Simulation summary

Task: estimate the SCAN result for ordered Zr0.2Hf0.8N (Immm).
Answer: electronic density of states near the Fermi level (within about 0.2 eV) 0.283 states/eV per atom

Task: estimate the HSE06 result for YScN2 (P4/mmm) (+2% uniaxial strain parallel to [110]).
Answer: theoretical E_g^dir 0.938 eV

Task: estimate the PBE result for WReS2Te2 (P-6m2).
Answer: electronic density of states near the Fermi level (within about 0.2 eV) 0.407 states/eV per atom

Q: What does MACE-MPA-0 (machine-learned potential) give for Ti3Co3PbSi2 (P-62m)?
A: The bulk modulus B is 133 GPa.